Sc<sub>2</sub>NiAs [Amm2, no. 38], (010) face, 9.1 Å film
functional: r²SCAN+rVV10
work function: 3.97 eV

ordered W<sub>0.2</sub>Mo<sub>0.8</sub>S<sub>2</sub> [Cm, no. 8]
functional: HSE12
theoretical smallest direct gap: 2.145 eV
hole mass (harmonic mean over directions): 0.638 m_e
experiment: W0.2Mo0.8S2 (alloy, P63/mmc): optical gap 1.82 eV (monolayer, PL emission energy, photoluminescence)

Sn<sub>2</sub>Si<sub>5</sub>C<sub>6</sub>Ge [R3m, no. 160], N dopant on a C site (N<sub>C</sub>) (site 4 of 6), 1 in 18
functional: HSE06
substitution energy: 0.59 eV

Ga<sub>2</sub>Te<sub>5</sub> [I4/m, no. 87]
functional: HSE06
volume: 32.3 Å³ per atom

Mn3Au4 [I4/mmm], (110) surface, 9.3 Å film
functional: r2SCAN
remark: not the ground state
work function: 4.50 eV

Cr2ZnC [R-3m], (11-20) surface, 5.6 Å film
functional: r2SCAN
net moment: 1.25 μB per atom

Sr<sub>2</sub>La<sub>4</sub>Sn<sub>3</sub>O<sub>2</sub> [I4/mmm, no. 139], (101) face, 4.8 Å film
functional: PBEsol
work function: 2.31 eV

CdHg<sub>3</sub>SSe<sub>3</sub> [Amm2, no. 38]
functional: r2SCAN
mean distance from Hg to its 4 nearest neighbours: 2.656 Å

Y2Ag2Sn [P4/mbm]
functional: PET-OMat-S (machine-learned potential)
bulk modulus: 68 GPa

TaNb<sub>6</sub>Ru<sub>7</sub> [C2/m, no. 12]
functional: PBEsol
lowest optical phonon at the zone centre (negative if imaginary): 68.58 cm⁻¹

Mn4Co4Si3Ge [Pm]
functional: r2SCAN
mean distance from Si to its 9 nearest neighbours: 2.425 Å
mean distance from Ge to its 9 nearest neighbours: 2.470 Å

In<sub>3</sub>Ga<sub>2</sub>AsSb<sub>4</sub> [Imm2, no. 44], (100) face, 8.9 Å film
functional: AM05
theoretical band gap: 0.65 eV

Ta<sub>3</sub>V<sub>8</sub>Au [P3m1, no. 156], Sc dopant on a Ta site (Sc<sub>Ta</sub>) (next to 3 Au, 1 Ta and 12 V), 11.1% Sc
functional: HSE12
density of states within about 0.4 eV of the Fermi level: 0.554 states/eV per atom

CrNi<sub>5</sub>Zn<sub>4</sub> [P4/mmm, no. 123], (110) face, 5.5 Å film
functional: HSEsol
remark: doubtful: it includes the strain energy of another functional's geometry
surface energy: 1.41 J/m²

KPbP [P6<sub>3</sub>mc, no. 186]
functional: SevenNet-0 (machine-learned potential)
elastic constant C44: 8.96 GPa
Poisson's ratio (Hill average): 0.268

SrNiSn3 [I4mm], Zr substituting for Sr, 1 in 5
functional: PBEsol
density of states within about 0.4 eV of the Fermi level: 0.422 states/eV per atom

SrLa<sub>5</sub>In<sub>4</sub> [P4/mmm, no. 123], (110) face, 8.3 Å film
functional: r²SCAN+D3(BJ)-ATM+SOC
remark: doubtful: it includes the strain energy of another functional's geometry
surface energy: 0.82 J/m²

Cd2SSe [P-1], neutral Cd vacancy (next to 2 S and 4 Se), 36-atom cell, from the pure elements
functional: r2SCAN
defect formation energy: 2.66 eV

B4PAs2Sb [R3m], C substituting for B (next to 4 As), 1 in 16
functional: PBEsol
substitution energy: 2.69 eV

Mn<sub>2</sub>Ni<sub>4</sub>Zn<sub>3</sub> [C2/m, no. 12]
functional: PBEsol
density of states within about 0.2 eV of the Fermi level: 0.520 states/eV per atom
spin polarisation near the Fermi level: 7.61 %
shear modulus (Hill average): 64.84 GPa
Young's modulus (Hill average): 172.0 GPa
largest spin moment on one atom: 3.131 μB
Poisson's ratio (Hill average): 0.327

Mg<sub>3</sub>Ru [I4/mmm, no. 139], (100) face, 8.2 Å film
functional: r2SCAN
surface energy: 1.09 J/m²

Cd<sub>2</sub>OSe [Cmc2<sub>1</sub>, no. 36], (100) face, 9.3 Å film
functional: LDA
remark: doubtful: it includes the strain energy of another functional's geometry
surface energy: 0.74 J/m²

RbAuBr<sub>4</sub> [P2<sub>1</sub>/c, no. 14], (001) face, 4.4 Å film
functional: r2SCAN
theoretical band gap: 1.68 eV

KIO<sub>3</sub> [R3, no. 146], N dopant on an O site (N<sub>O</sub>) (site 2 of 4), 1 in 24
functional: PBEsol
net spin moment of the cell: 1 μB
largest spin moment on one atom: 0.571 μB

ordered Mg<sub>0.125</sub>Zn<sub>0.875</sub>O [Cm, no. 8], neutral missing Zn atom (v<sub>Zn</sub>) (site 5 of 7), 32-atom cell, from the pure elements
functional: r2SCAN
defect formation energy: 6.09 eV

Cu4MnTe2Se2 [C2]
functional: PET-OMat-S (machine-learned potential)
shear modulus (Hill average): 18.22 GPa
Young's modulus (Hill average): 49.26 GPa
highest zone-centre vibration of the computed cell: 224.6 cm⁻¹
energy of mixing from Cu4MnSe4 and Cu4MnTe4 in the I-42m structure: 4.136 meV/atom
Poisson's ratio (Hill average): 0.352
longitudinal speed of sound in a polycrystal: 3.599 km/s

tetragonal yttrium manganese boride YMn2B2 [I4/mmm], (100) surface, d_slab = 5.1 Å
functional: LDA
net moment: 0.62 μB per atom

W<sub>5</sub>Ag [Cmmm, no. 65], (100) face, 9.1 Å film
functional: HISS
work function: 5.10 eV

LuFe4Cu3O12 [Im-3], Pt substituting for Cu, 1 in 6
functional: r2SCAN
remark: doubtful
density of states within about 0.4 eV of the Fermi level: 0.261 states/eV per atom
spin polarisation near the Fermi level: 21.76 %
net spin moment of the cell: 29.08 μB
largest spin moment on one atom: 3.523 μB

Mg<sub>2</sub>PtAg<sub>3</sub>O<sub>6</sub>, slab cut parallel to the (010) plane, about 14 Å thick ({11-20} on the underlying hexagonal axes), with Sr for the outermost Mg
functional: HSE06
density of states within about 0.2 eV of the Fermi level: 0.366 states/eV per atom

PtNi<sub>5</sub>GeSi<sub>5</sub> [Pm, no. 6], neutral interstitial B atom (B<sub>i</sub>), 24-atom cell
functional: SG4
density of states within about 0.4 eV of the Fermi level: 0.339 states/eV per atom

MgSe2 [C2/m], (001) surface, 9.7 Å film
functional: HISS+SOC
electron affinity: 4.24 eV